Computed values

Calculations on the Σ33(225)[1-10] symmetric tilt boundary in a bcc Ta bicrystal with RPBE (remark: the same calculation in r2SCAN missed its lab check; may depend on the cell's size) yield a γ_GB of 0.956 J/m2.
With RPBE, we obtain for the Σ53 (720)[001] symmetric tilt grain boundary in fcc Cu (remark: the same calculation in r2SCAN missed its lab check) a γ_GB of 0.819 J/m2.
Calculations on the asymmetric 12.7° tilt grain boundary about [110], (-6 6 7)/(-7 7 5) in bcc Mo with r²SCAN (remark: not checked against measurements) yield a γ_GB of 1.39 J/m2.
Calculations on the Σ99 (557)[1-10] symmetric tilt grain boundary in fcc Ir with r²SCAN (remark: this method missed its lab check; a lower structure may exist) yield a γ_GB of 1.514 J/m2 and an area-normalized excess volume of 0.25 Å.
With r²SCAN, we obtain for the Σ37 (743)[-111] symmetric tilt grain boundary in fcc Rh (remark: this method missed its lab check) a γ_GB of 1.375 J/m2 and an area-normalized excess volume of 0.26 Å.
With RPBE, we obtain for the Σ7 (321)[-111] symmetric tilt grain boundary in bcc W (remark: the same calculation in r2SCAN missed its lab check) a γ_GB of 2.248 J/m2.
With r²SCAN, we obtain for the Σ3 (110) twist grain boundary in fcc Al (remark: this method missed its lab check) a γ_GB of 0.613 J/m2 and an area-normalized excess volume of 0.44 Å.